Calculated properties

At the rev-vdW-DF2 level, Si/Ti-terminated Ti5Si3(0001) with B at the transition state for inward diffusion (B areal density 2.1 × 10¹⁴ cm⁻², lowest-energy subsurface site no deeper than 2.15 Å ↔ lowest-energy site at 2.15–4.3 Å depth) shows a vibrational frequency of B in the fixed host (lower of two modes across the path) of 553 cm⁻¹ and a vibrational frequency of B in the fixed host (higher of two modes across the path) of 558 cm⁻¹.